r²SCAN with HSE06 band edges predicts that the silicon(111)/Ir2Si interface has an n-type SBH of 0.804 eV and a p-type SBH of 0.315 eV.